DFT-HSE06 predicts that CdZn5GeO8 (space group Immm) has a calculated direct band gap of 2.350 eV and a median photon energy of the optical transitions of 10.57 eV. PET-OMAD-S (machine-learned potential) predicts that YZr3N4 (space group P63/mmc) has a formation enthalpy of -1.95 eV per atom. DFT-PBEsol predicts that SnCdNa2SSe3 (space group Cm) (remark: doubtful) has an average high-frequency dielectric constant of 5.310 and a n_∞ (orientational average) of 2.304. DFT-r2SCAN gives CdPd2MgSr (space group I-4m2) an average volume per atom of 22.3 A^3/atom. DFT-PBEsol gives Pd3Ta (space group Pmmn) (using the TaNi3 cell parameters) a bulk modulus of 643 GPa. DFT-r2SCAN predicts that Al7P6Sb (space group Cm) has a m_h* (harmonic average over directions) of 0.359 m_0. PBEsol+DMFT gives VPbO2H (space group P4/mmm) a largest lasting magnetic moment of any d shell in the paramagnetic regime of 1.728 Bohr magnetons, a highest instantaneous on-site magnetic moment of the d electrons of 2.162 Bohr magnetons and a quasiparticle mass renormalization of 4.924. DFT-r2SCAN predicts that KInS2 (space group Pna21) has a calculated energy band gap of 2.58 eV.